aluminum oxide (Al2O3) in Pnnm, (010)-oriented surface, film 19.4 angstroms in thickness by DFT (PBEsol) (remark: doubtful: it includes the strain energy of another functional's geometry) => surface energy γ 1.70 J m⁻² [measured: Al2O3 (phase not stated): mean surface energy = 0.905 J/m² (polycrystal)]
ordered Zr0.5Ti0.5Si in Pmc21, (010)-oriented surface, film 5.1 angstroms in thickness by PET-OMat-S (machine-learned potential) => surface energy γ 2.13 J m⁻²
Al2 In2 O1 S5 in C2, (100)-oriented surface, film 18.1 angstroms in thickness by DFT (PBE) (remark: doubtful: it includes the strain energy of another functional's geometry) => surface energy γ 0.44 J m⁻²
As1 Fe2 S2 Sb1 in P-1, (010)-oriented surface, film 10.8 angstroms in thickness by DFT (PBE) (remark: doubtful: it includes the strain energy of another functional's geometry) => surface energy γ 1.17 J m⁻²
D022 VPd3 in I4/mmm, (100)-oriented surface, film 3.8 angstroms in thickness by WC => surface energy γ 2.15 J m⁻²
molybdenum phosphide (MoP) in P-6m2, (11-20)-oriented surface, film 8.0 angstroms in thickness by DFT (PBE) (remark: doubtful: it includes the strain energy of another functional's geometry) => surface energy γ 2.45 J m⁻²
ordered Hf0.5Ti0.5Si in P21/m, (010)-oriented surface, film 5.5 angstroms in thickness by DFT (PBE) (remark: doubtful: it includes the strain energy of another functional's geometry) => surface energy γ 1.90 J m⁻²
Bi2 O2 Te1 in I4/mmm, (101)-oriented surface, film 7.6 angstroms in thickness by DFT (PBEsol) => surface energy γ 0.50 J m⁻²
CsCl-type MgY, (110)-oriented surface, film 16.1 angstroms in thickness by DFT (PBEsol) => surface energy γ 1.06 J m⁻²
BN in F-43m, (110) surface, 12.8 Å film by DFT (PBE) => surface energy γ 2.77 J m⁻²
B20 CoSi in P213, (001)-oriented surface, film 6.7 angstroms in thickness by RPBE (remark: doubtful: it includes the strain energy of another functional's geometry) => surface energy γ 1.71 J m⁻²
WC-type NbN, (11-20)-oriented surface, film 5.9 angstroms in thickness by DFT (PBEsol) => surface energy γ 3.17 J m⁻²
potassium scandium bromide (KScBr4) in Cmmm, (010)-oriented surface, film 15.9 angstroms in thickness by DFT (PBEsol) => surface energy γ 0.06 J m⁻²
C1 Ge2 Si1 in P3m1, (11-20)-oriented surface, film 8.8 angstroms in thickness by DFT (PBEsol) => surface energy γ 0.44 J m⁻²
Au-Ag compound Au6Ag in C2/m, (001)-oriented surface, film 6.4 angstroms in thickness by PET-OMAD-S (machine-learned potential) => surface energy γ 1.22 J m⁻²
Ti3MoN2 in Imm2, (010) surface, 4.1 Å film by DFT (r2SCAN) => surface energy γ 1.93 J m⁻²
scandium indium aluminum nitride (Sc2InAlN4) in C2/m, (010)-oriented surface, film 6.4 angstroms in thickness by PET-MAD-S 1.6 (machine-learned potential) => surface energy γ 2.33 J m⁻²
Ruddlesden-Popper Sr2FeO4, (001)-oriented surface, film 12.4 angstroms in thickness by DFT (PBE) => surface energy γ 0.50 J m⁻²
zirconium oxide (ZrO2) in Pca21, (100)-oriented surface, film 5.3 angstroms in thickness by r²SCAN+rVV10 (remark: doubtful: the cells may differ in a second way, such as a distortion that only some of them made, so their differences needn't come from the stated change) => surface energy γ 1.56 J m⁻² [measured: ZrO2 (monoclinic, P21/c): mean surface energy = 1.9 J/m² (surface enthalpy, derived from experimental data)]
magnesium copper silicide (Mg2Cu3Si) in P63/mmc, (10-10)-oriented surface, film 4.3 angstroms in thickness by DFT (PBEsol) => surface energy γ 1.37 J m⁻²
zinc-blende MgSe in F-43m, (110) surface, 6.3 Å film by DFT (PBEsol) => surface energy γ 0.53 J m⁻²
indium aluminum telluride (InAlTe3) in R-3, (0001)-oriented surface, film 6.5 angstroms in thickness by PBE+D3(BJ) (remark: doubtful: it includes the strain energy of another functional's geometry) => surface energy γ 0.28 J m⁻²
Au1 I1 Te1 in P21/c, (001)-oriented surface, film 10.7 angstroms in thickness by DFT (PBEsol) => surface energy γ 0.24 J m⁻²
alpha-GeTe, (11-20)-oriented surface, film 8.5 angstroms in thickness by DFT (PBEsol) (remark: doubtful: it includes the strain energy of another functional's geometry) => surface energy γ 0.36 J m⁻²